Calculations on Sc3Ni2Ga (P4/mmm) with DFT-HSE06 yield an average DOS within approximately ±0.4 eV of the Fermi level of 0.487 states/eV per atom.
With DFT-PBEsol, we obtain for a (001)-oriented surface of InTaO4 (indium orthotantalate) (C2/m) (13.2 Å thick) a calculated bandgap of 2.29 eV.
With PBEsol+DMFT, we obtain for Pd_Al in AlN (aluminium nitride) (site fraction 1/36) a maximum PM-phase persistent d-shell moment of 1.438 μ_B and a largest instantaneous d-shell moment m_inst of 1.645 μ_B.
Calculations on N_O (site 3 of 5) in Lu2TiSiO7 (Cm) (site fraction 1/21) with DD-RSH-CAM (remark: doubtful) yield a calculated widest DOS gap near the Fermi level EF of 4.132 eV.
With DSH, we obtain for Sn_Ge (site 3 of 3) in BaGe2 (barium digermanide) (Pnma) (site fraction 1/32) a calculated widest DOS gap near the Fermi level EF of 1.069 eV and a calculated E_LUMO − E_HOMO of 1.069 eV. As measured, undoped BaGe2 (orthorhombic, Pnma) has a band gap of 1.0 eV.
Calculations on PdNiSn (P-62m) with SG4 yield an average DOS within approximately ±0.2 eV of the Fermi level of 0.314 states/eV per atom.
Calculations on a 2D sheet of TiCl2 (titanium(II) chloride) (R3m) (2 ML) with HSE06+D3(BJ) yield an ionization energy of 4.51 eV.
Calculations on CrSbSe (P213) with DFT-r2SCAN (remark: doubtful) yield an electron band mass of 1.75 mₑ.
Calculations on a (010)-oriented surface of Mn-Fe-Pt-Ni compound MnFe4PtNi2 (Cm) (6.8 Å thick) with DFT-r2SCAN (remark: doubtful: it includes the strain energy of another functional's geometry) yield a surface formation energy of 2.09 J m⁻².
Calculations on Sc5CNCl7 (P-1) (two solute atoms far from each other) with BLYP yield an average DOS within approximately ±0.4 eV of the Fermi level of 0.350 states/eV per atom.
Calculations on P_Sb (site 5 of 5) in InGa7As3Sb5 (Pm) (site fraction 1/10) with DFT-r2SCAN yield a unit-cell edge length a of 6.932 angstrom, a cell parameter along the b axis of 4.202 angstrom, a c of 14.63 angstrom, an average nearest-neighbor distance at the 4-coordinate dopant site of 2.444 angstrom and a relative change in mean atomic volume of -2.147 %.
Calculations on TiVN (P3m1) with DFT-r2SCAN yield a calculated bandgap of 0.00 eV.